Calculations on substitutional S complexed with the C interstitial in c-silicon (charge +1, Cs symmetry, atom: the defect's C, with 1 S and 2 Si as neighbours) with r²SCAN yield a single-atom (Einstein) wavenumber (stiffest axis, with all other atoms held) of 769 cm-1, a single-atom (Einstein) wavenumber (middle axis, with all other atoms held) of 710 cm-1 and a single-atom (Einstein) wavenumber (softest axis, with all other atoms held) of 332 cm-1.